ZnScNb<sub>2</sub>N<sub>5</sub> (space group P2/m) by r2SCAN+rVV10 → E<sub>f</sub> -1.19 eV per atom
Hf<sub>2</sub>O<sub>3</sub>(CO<sub>3</sub>) (space group P321) by DFT-r2SCAN → magnetic moment per atom 0.00 μB/atom